At the PET-OMat-S (machine-learned potential) level, Mn3Ni9Ga4 [P4/mmm] (+0.8% biaxial strain parallel to (001)) shows a volume of 11.9 Å3/atom.

At the PBE level, ordered Ga0.5Al0.5P [P3m1] (-1.5% axial strain in the [11-20] direction) shows a volume of 20.7 Å3/atom.